DFT results

We ran rev-vdW-DF2 on an ordered monolayer of the carboxylic acid C7H5F9O2 (R-COOH → RCOO* + H*, R = 1H,1H,2H,2H-perfluorohexyl, H* on a surface anion) on bare AlN(10-10) (2.59 molecules per nm², 2 per cell) and found that its tail gauche bond count is 0 per cell, its average number of bonds to the surface is 2 per molecule and its average length of the bonds between the molecule's oxygen and surface aluminum is 1.88 Å.
We ran LAK on r2SCAN geometries on an H atom (neighbours Zn at 1.72 Å (which has 4 O), In at 1.93 Å (3 O); nearest O at 2.43 and 2.47 Å) at an O vacancy holding one H (charge 0; as H on metal; the missing O was bonded to 2 In, 1 Ga and 1 Zn; nearest metals In at 2.0 Å, Zn at 2.2 Å, Ga at 2.4 Å, In at 2.9 Å and Ga at 3.5 Å) in amorphous 2:3:1 indium-gallium-zinc oxide (remark: a learned potential made the glass; it may ionize in a larger cell; this form is never the stable one in HSE06) and found that its spin-up minus spin-down s-electron count in the atomic PAW sphere is 0.027 electrons.
We ran HSE06 on C on Si's site with added F near the interface of nitrided SiO2 on the polar faces of 4H-SiC (5.8 Å into the 4H-SiC from interface 1, the Si face, (0001), of 4H-SiC against nitrided SiO2) (remark: one site in one model) and found that its total spin magnetization in charge state +1 is 0.00 μ_B.
When an interface-adjacent O vacancy for o-HfO₂(100) on a-SiO₂ (d = 2.1 Å from interface 2 into a-SiO₂, local coordination 2 × Si) is calculated with HSE06 (remark: one site in one model; this method missed its lab check), the isotropic 29Si hyperfine parameter at the most spin-polarized atom in charge state +1 is -230.2 MHz.
We ran rev-vdW-DF2 on SiI2 adsorbed on Si-terminated NbSi2(10-12) precovered with 15.6 Si per nm² (1.53 nm² cell) (remark: this method missed its lab check on clean surfaces; the surface itself rearranges; the layer rearranges into a lower form than its reference; an adsorbed state may be short-lived; the layer has a lower arrangement that the search missed; the layer is metastable) and found that its E_ads (negative if bound) is -2.56 eV.
We ran rev-vdW-DF2 on r2SCAN+rVV10 geometries on the reaction Si-N + HCl → Si-Cl + H-N of one molecule with one Si-N bond in SiN:H (Si-rich, amorphous, H content 13 at.%, model Si₅₂N₅₆H₁₆) (at one 1.76 Å bond picked for a low product, with the attacked Si bonded to 1 H, 2 N and 1 Si, and the leaving N to 3 Si at angles of 119° and 125° to the bond) (remark: the same calculation in r2SCAN+rVV10 missed its lab check on reaction energies; the glass is a bond-switching model) and found that its reaction energy relative to the gas-phase molecule and the pristine glass (negative = exothermic) is -0.81 eV.
We ran RPBE//r2SCAN+rVV10 on the reaction Si-H* + CoCp2 → Si-C5H5* + CoH(C5H5) (ligand's swap with surface hydrogen) on Si(100)-(2×1):H, one H per surface dimer atom (1.18 nm² surface cell) (remark: not checked against measurements; a spin crossing wasn't calculated) and found that its Ea (relative to the adsorbed state) is 1.97 eV, its transition-state energy relative to the separated reactants is 2.25 eV, its reverse reaction barrier, largest minimum-to-saddle-point rise is 0.81 eV and its overall energy barrier including desorption (largest rise from any state to a later one) is 2.28 eV.
When a Cl atom (bonded to Cl) of intact adsorbed Cl2 on bare GaAs(110) (coverage 0.74 per nm²) is calculated with r2SCAN on r2SCAN+rVV10 geometries (remark: at best metastable, as a reacted form is lower), the ground-state partial charge on Cl from Bader analysis is -0.27 e.
We ran ωB97X-D3(BJ) on the exit-channel complex of the gas-phase Hf(CH₃O)₄ + OH → Hf(CH₃O)₃(HCHO) + H₂O abstraction (S = 1/2) and found that its C–H separation for the bond that undergoes scission in the reaction is 2.17 Å, its C–H Mayer BO (bond cleaved in the reaction) is 0.14, its r(O–H) for the bond made in the reaction is 0.98 Å and its O-H MBO (bond formed on reaction) is 0.91.
When the gas-phase reaction Ni(CH₂CHCH₂)₂ + HBr → Ni(CH₂CHCH₂)Br + CH₃CHCH₂ is calculated with r2SCAN-D4//ωB97X-D3(BJ) (remark: the same calculation in ωB97M-V missed its lab check on transition metals' reaction enthalpies), the enthalpy change from reactants to products at 298 K is -23.8 kJ/mol.
We ran r2SCAN+rVV10//rev-vdW-DF2 on the reaction N2O* → N2* + O* on Ir(111) precovered with 1.9 hfac per nm² (1.61 nm² cell, hfac: hexafluoroacetylacetonate) (remark: the same calculation in rev-vdW-DF2 missed its lab check on clean surfaces' barriers) and found that its activation energy (Ea) relative to the adsorbed reactant state is 0.17 eV, its reverse barrier height, Eb,rev, from products at infinite separation on the surface is 2.39 eV and its apparent activation barrier, referenced to the gas-phase reactant is -0.56 eV.
When platinum substituting for rhodium in RhSi (Pnma, orthorhombic) (Δμi ≤ 0 and vacancy E_f ≥ 0 as the only bounds on the rich limits, no limits from other compounds) is calculated with r2SCAN (remark: not checked against measurements), the defect formation energy of dissolved Pt, Rh-rich chemical potentials, bulk Pt reference is 0.15 eV and the defect formation energy of dissolved Pt, Si-rich chemical potentials, bulk Pt reference is -1.55 eV.
When Co on Ti's site in anatase TiO2 (I41/amd) (net spin 3 μB at charge 0 and 4 μB at charge -1, in a metastable form at charge 0) is calculated with HISS (remark: the same atoms are lower as another defect; such values missed their lab check), the vertical emission energy for radiative electron capture at charge state 0 is 2.25 eV and the vertical optical transition energy for electron ionization at q = -1 is 4.43 eV.
We ran r2SCAN+rVV10 on silver (111) surface, bare before adsorption, with 3.5 × 10¹⁴ H atoms/cm² adsorbed (0.86 nm² surface cell) (remark: this method missed its lab check on level shifts) and found that its E_vac − EF is 4.58 eV and its change in surface work function compared with the surface before modification is 0.08 eV.
When iron diffusing interstitially in Mo₂C (Pbcn, orthorhombic) (setting with a shortest and b longest) is calculated with r2SCAN (remark: not checked against measurements), the migration energy in the (010) plane is 0.90 eV, the Em (3D) is 1.06 eV and the transition-state solution energy of Fe, highest saddle, vs. elemental bulk Fe is 4.89 eV.
We ran r2SCAN on a Ge dangling bond (backed by two Ge and one Si) with added SH near the interface of SiO2 on relaxed Si0.25Ge0.75(001) (distance from interface 2 into the Si₀.₂₅Ge₀.₇₅: 0.5 Å) (remark: one site in one model; the site was built around H, so may be tight; a lower structure may be missing; its depth differs with its charge; not checked against measurements) and found that its passivation reaction energy (negative if exothermic) exchanging atoms with orthorhombic S8 and H2 molecules (Fermi level at mid-gap of Si0.25Ge0.75) is -0.63 eV and its passivation energy ΔE_pass with H₂S as precursor and 1/2 H₂ as by-product (negative = exothermic), EF at midgap of Si₀.₂₅Ge₀.₇₅ is -0.35 eV.
When the cyclo[CH₂CH₂CH₂CH₂CH₂]* → cyclo[CH₂CH₂CH₂CH₂CH]* + H* step on C54-TiSi₂(131) (Si/Ti termination, axes a < b < c) is calculated with rev-vdW-DF2 (remark: this method missed its lab check), the activation energy (Ea) relative to the adsorbed reactant state is 0.73 eV and the apparent activation barrier, referenced to the gas-phase reactant is -0.06 eV.
We ran ωB97M-V//ωB97X-D3(BJ) on the gas-phase dissociation NbCl5(NHMe2)⁺ (in loosely held pieces) → NbCl5 + HNMe2⁺ (remark: not checked against measurements) and found that its E_diss at 0 K is 0.56 eV.
When the band of the skeletal bend at CH bonded to two C and Ru (mixed with the antisymmetric Ru-C stretch of CH bonded to two C and Ru; the lower in wavenumber of 2 such; 2 modes per cell) at the reacting site before the step O-Ru(C5H5)* + H2O → O-Ru(OH)* + CpH (earlier: RuCp2 binds at O-H and loses Cp as CpH) on α-cristobalite SiO2(101) with 4.9 single silanols per nm² (1.6 nm² cell) is calculated with r2SCAN+rVV10 (remark: not checked against measurements), the IR intensity per cell with the field normal to the surface is 1.5 km/mol.
When a defect pair of arsenic substituting for germanium and a hydrogen interstitial defect in argutite (GeO₂) (C1-symmetric defect with net charge 0) is calculated with RPBE at r2SCAN's lattice, the d(H–O) at the defect is 0.991 Å and the d(H···O) from the defect H to the closest acceptor it faces is 1.858 Å.
We ran PBEsol on indium cluster (n = 6) on a bare TaC(100) substrate (lowest total energy among the structures sampled, no cluster-surface reaction) (remark: the same calculation in r2SCAN+rVV10 missed its lab check; a larger cell may hold a lower, longer shape) and found that its cluster binding energy per atom vs. separated adatoms on the surface (positive = bound) is 0.34 eV, its energy required to detach a single atom from the cluster onto the bare surface as an isolated adatom is 0.36 eV, its average binding energy per atom of the supported cluster, free-atom reference (positive = bound) is 2.83 eV, its splitting energy into 4-atom + 2-atom adsorbed clusters is 0.07 eV and its splitting energy into 3-atom + 3-atom adsorbed clusters is 0.35 eV.
We ran HSE06 on O interstitial near the amorphous SiO₂/amorphous InGaZnO₄ interface (site 5.7 Å into a-InGaZnO₄ as measured from interface 1, bonding partners 1 In + 1 O + 1 Zn and 2 Ga + 1 In + 1 Zn in charge states +2 and -2, respectively) (remark: one site in one model; a metastable level; the glass itself may hold the carrier; the defect moves or rebonds away from this site; this method missed its lab check; includes rebonding) and found that its mass-weighted structural difference between the equilibrium geometries in charge states 0 and -1 is 24.3 amu^½ Å.
When Sb substitutional at the Se site of freestanding single-layer 1T-SnSe₂ is calculated with r2SCAN+rVV10 (remark: depends on the cell's size; not checked against measurements), the E_f^0 referenced to solid antimony and solid selenium is 1.72 eV.
When O at the Σ13 (510)[001] symmetric tilt grain boundary in bcc W (interstitial, 1.3 solute atoms per nm²) is calculated with LAK + Landauer transport (remark: the same calculation in r2SCAN missed its lab check on pure metals' clean boundaries; may not be converged), the solute-induced increase in specific grain boundary resistance is 0.287 fΩ m², the areal resistance is 1.14 fΩ m², the mean electron reflection probability is 47.0 % and the Landauer conductance per unit area is 0.4111 ×10¹⁵ S/m².
When a defect pair of fluorine substituting for oxygen and an oxygen vacancy in o-HfO₂ (Pca2₁, orthorhombic) (charge 0, spin 1/2, on the O site with 3 Hf at a mean 2.10 Å and the O site with 4 Hf at a mean 2.18 Å, about C1 symmetry, nucleus: Hf with 6 O at 2.09 to 2.23 Å, 3.33 Å from the atom with the most spin) is calculated with HSE06 (remark: hardly checked against measurements for such a metal; the electron may be partly the host's own; the orbital term is left out, and may be large; the isotropic part lacks core polarization), the principal component of A(¹⁷⁷Hf) with the smallest absolute value is -10.4 MHz, the intermediate-magnitude principal value of the ¹⁷⁷Hf hyperfine tensor is -21.2 MHz and the ¹⁷⁷Hf principal hyperfine coupling constant (largest in magnitude) is -28.1 MHz.
We ran RPBE//rev-vdW-DF2 on the reaction AlH3(N(CH3)3)* → AlH2(N(CH3)3)* + H* on Al-terminated θ-CuAl2(001) precovered with 0.5 iPr-amd per nm² (1.83 nm² cell, iPr-amd: N,N'-diisopropylacetamidinate) and found that its activation energy (Ea) relative to the adsorbed reactant state is 0.57 eV and its apparent activation barrier, referenced to the gas-phase reactant is -0.28 eV.
We ran r2SCAN on Cl trapped at a vacancy of Al in NbAl3 (I4/mmm) (the lowest of the inequivalent Al sites) (remark: not checked against measurements) and found that its common logarithm of the vacancy content per matrix atom that puts half of the Cl in Cl–vacancy complexes at 100 °C is -61.9, its common logarithm of the vacancy content per matrix atom that puts half of the Cl in Cl–vacancy complexes at 400 °C is -34.4 and its common logarithm of the vacancy content per matrix atom that puts half of the Cl in Cl–vacancy complexes at 800 °C is -21.6.
When the 6-cation-layer free-standing (101̄0) slab of hexagonal wurtzite ZnO (P63mc) (2×1 cell, bare, doped with 2 N for O and 1 O vacancy per 34 Å² cell, dopants in the middle layers) is calculated with LDA on r2SCAN+rVV10 geometries (remark: not checked against measurements; unsure, as the film's gap is nearly or fully closed in r2SCAN+rVV10), the N solution energy E_sol (NH₃ as source, H₂O as by-product) is 2.833 eV per N and the doping-induced change in vacuum-level offset (absolute value) is 0.86 eV.
When W on Hf's site next to a vacancy of O in HfZrO4 (Pc) (polar orthorhombic phase, Hf and Zr in alternate (001) planes, charge 0, spin 1, on the O site with 2 Hf and 2 Zr at a mean 2.19 Å, about C1 symmetry, nucleus: Zr with 6 O at 2.04 to 2.36 Å, 3.3 Å from the atom with the most spin) is calculated with PBEsol on HSE06 geometries (remark: not checked against measurements), the quadrupolar coupling constant of ⁹¹Zr is -23.6 MHz.
When the band of the N-H stretch of NH bonded to two Si (one mode per cell) at the reacting site before the step N-H* + SiMe3(NMe2) → N-SiMe3* + HNMe2 on amorphous Si3N4 with 4.3 NH2 and 4.3 NH per nm² (1.2 nm² cell) is calculated with r2SCAN+rVV10 (remark: not checked against measurements; one small patch, and a learned potential made the glass), the IR intensity per cell with the field normal to the surface is 1.5 km/mol.
When the solute Co on the (111) surface of Pt (Fm-3m) (unreconstructed, with the B step (close-packed, with a triangular microfacet), on the vicinal (332) surface with terraces 12.8 Å wide, one Co per 8.3 Å of step, with Co as an adatom on the terrace, in an fcc hollow) is calculated with PBEsol, the height h above the ideal (unrelaxed) terrace is 1.74 Å and the minimum Co-Pt distance is 2.37 Å.
When the gas-phase dissociation Ni(CO)3(py)⁻ (in loosely held pieces) → Ni(CO)2(py)⁻ + CO (py: pyridine) is calculated with ωB97M-V//ωB97X-D3(BJ) (remark: not checked against measurements), the E_diss at 0 K is 0.96 eV.